Simulation summary

crystal	space group	method	remark	result
IrLiSn4	#140	r²SCAN	-	first-neighbor distance r(Ir–Sn) 2.82 Å; first-neighbor distance r(Li–Ir) 2.85 Å
PtCuSb4	P21/c	r²SCAN	-	5d orbital population per Pt atom (occupied states) 9.0; mean energy of the filled platinum 5d states measured from the Fermi level -4.05 eV; 3d orbital population per Cu atom (occupied states) 9.7; mean energy of the filled copper 3d states measured from the Fermi level -3.74 eV; 5s orbital population per Sb atom (occupied states) 1.8; mean energy of the filled antimony 5s states measured from the Fermi level -9.37 eV
Ag5Hf	#12	r²SCAN	-	bulk elastic modulus 112 GPa
Cl2Cs3F5Hg2	#139	r²SCAN+rVV10	-	bulk elastic modulus 34 GPa
Ir9TiZr2	#123	r²SCAN	-	mean interband ε″ (800–2500 nm) 37
ScZr12Al3	P4/mmm	r²SCAN	-	Sc 3d partial density of states at the Fermi level per eV per Sc atom 0.95; Zr 4d partial density of states at the Fermi level per eV per Zr atom 1.02; Al 3p partial density of states at the Fermi level per eV per Al atom 0.32
CaB2S4	P21/c	r²SCAN	-	calculated VBM–CBM gap 3.14 eV
C12H13ClN2O4	P-1	r²SCAN+rVV10	-	hull distance 181 meV per atom; cohesive energy 4.92 eV atom⁻¹; volumetric mass density 1.61 g/cm³
LaMgP2Pt2	#164	r²SCAN	-	real part of the dielectric function at 633 nm 1.8; imaginary dielectric function ε2(633 nm) 11
Na3PaO4	Fmmm	r²SCAN	-	r2SCAN Eg w/o SOC 3.38 eV
Ag2BiNaO4	#129	r²SCAN	-	Vzz(Bi) -37.7 ×10²¹ V/m²; electric field gradient asymmetry η at the bismuth nucleus 0.00; size of the Bi NMR quadrupolar coupling CQ 385 MHz; highest nuclear quadrupole resonance frequency of bismuth 64.2 MHz; Vzz(O) 9.56 ×10²¹ V/m²; electric field gradient asymmetry η at the oxygen nucleus 0.88
Ca2Pt2Sb	C2/c	r²SCAN	-	enthalpy of formation -1.07 eV atom⁻¹
Ga2TeS2	I41md	r²SCAN+rVV10	-	calculated VBM–CBM gap 2.44 eV
CoNbO6Ti	#102	HSE	-	calculated VBM–CBM gap 2.64 eV
Ti12SnSb3	Pmmm	r²SCAN	metallic, and in good metals electrons carry most of the heat	bulk/shear modulus ratio 1.91; longitudinal sound velocity 5.75 km s⁻¹; shear wave velocity 3.19 km s⁻¹; mean sound velocity vm 3.55 km s⁻¹; TD 404 K; amorphous limit of the lattice thermal conductivity 0.98 W/(m·K)
Ti3Ir3Ge2Si	P-62m	r²SCAN	-	Ti 3d partial density of states at the Fermi level per eV per Ti atom 1.63; Ir 5d partial density of states at the Fermi level per eV per Ir atom 0.56; Ge 4s partial density of states at the Fermi level per eV per Ge atom 0.016; Ge 4p partial density of states at the Fermi level per eV per Ge atom 0.11; Si 3p partial density of states at the Fermi level per eV per Si atom 0.28